* rock-salt muriate of potash, (0 0 1) slab, 9.3 Å film: PBEsol mean distance to the nearest neighbour 3.100 Å, distance between the film's outermost nuclei 6.246 Å, shortest distance between two atoms 3.088 Å
* yttrium monobromide [P-3m1, #164], Y-site La, 12.5% La: PBEsol (remark: doubtful: the cells may differ in a second way, such as a distortion that only some of them made, so their differences needn't come from the stated change) density of states within about 0.4 eV of the Fermi level 0.899 states/eV per atom